Computed values

MgTiH4 (space group P4/mmm), no spin by r2SCAN → crystal density 2.74 g/cc, cohesion energy 2.96 eV/atom, Fermi-level density of states 0.28 per eV per atom
BaVCl3 (space group P21/m, No. 11) by r2SCAN+U+rVV10 → cell volume per atom 25 Å^3/atom
ReIr (space group Pmma, No. 51) by PBE → bulk modulus B0 374 GPa
LiSr2Mg2N3 (space group C2/c, No. 15) by PBE → cell volume per atom 18 Å^3/atom
chalcopyrite CuBSe2 (space group I-42d, No. 122) by r2SCAN → crystal density 5.71 g/cc, energy above the convex hull of competing phases 42 meV per atom, cohesion energy 3.97 eV/atom
TlBaBr3 (space group Pnma, No. 62) by HSE06 → calculated direct band gap 3.91 eV
SrFe2O(BO3)2 (space group R-3) by r2SCAN+U → formation energy per atom -2.4 eV/atom
TmNiAl2 (space group Cmcm, No. 63) by PBE (remark: 4f moments left out) → magnetic moment 0.0 μB per atom
hexagonal Gd2O3 (space group P-3m1, No. 164) by r2SCAN → maximum local magnetic moment 6.83 μ_B, Js 0.00 T, FM stabilisation energy against the most favourable competing order -5 meV per magnetic atom
YCo (space group R-3m) by r2SCAN → crystal density 5.36 g/cc, energy above the convex hull of competing phases -20 meV per atom, cohesion energy 4.54 eV/atom, Fermi-level density of states 0.58 per eV per atom
CuVO3 (space group R3c, No. 161) by r2SCAN → crystal density 5.45 g/cc, energy above the convex hull of competing phases 62 meV per atom, cohesion energy 5.27 eV/atom
KNaTeO3·3H2O (space group P31c) by r2SCAN+rVV10 → magnetic moment 0.0 μB per atom
UPdSb2 (space group P4/nmm, No. 129) by r2SCAN → cell volume per atom 24 Å^3/atom
NaFeS2 (space group P21/c), transition: Néel by r2SCAN fit to orders → Néel temperature in the mean-field approximation from a fit to the energies of magnetic configurations 2356 K, paramagnetic Curie temperature θp by total-energy mapping of magnetic orders -2205 K, width of the magnon spectrum from mapping the energies of magnetic orders onto a spin model 314 meV, magnon velocity from energy mapping 96.9 km/s
wolframite InTaO4 (space group P2/c) by r2SCAN+U → crystal density 8.23 g/cc, energy above the convex hull of competing phases -58 meV per atom
RbGd2F7 (space group C2/c, No. 15) by PBE → formation energy per atom -3.8 eV/atom
Li7GaSi (space group P3m1, No. 156) by r2SCAN → formation energy per atom -0.2 eV/atom
Sr2BC2N2(CN) (space group C2, No. 5) by r2SCAN → crystal density 3.15 g/cc, cohesion energy 5.64 eV/atom
Pd2GaSn (space group P63/mmc, No. 194) by the RPA on formation and cohesion (on PBEsol's orbitals) (remark: from white Sn) → random-phase-approximation (RPA) formation energy -0.61 eV/atom
Cs2Be3TeS3 (space group Cc, No. 9) by HSE06 → calculated band gap Eg 3.4 eV
Cs4AgH3 (space group Pm-3m, No. 221) by r2SCAN → cell volume per atom 40 Å^3/atom
Li2CdSn (space group F-43m, No. 216) by r2SCAN → cell volume per atom 19 Å^3/atom
LiReO4 (space group Cmcm, No. 63) by optB86b-vdW → crystal density 5.36 g/cc, energy above the convex hull of competing phases 5 meV per atom [experiment: LiReO4 (phase not stated): density = 4.61 g/cm³]
Cs2TeO4 (space group Pnma, No. 62) by r2SCAN+rVV10 → magnetic moment 0.0 μB per atom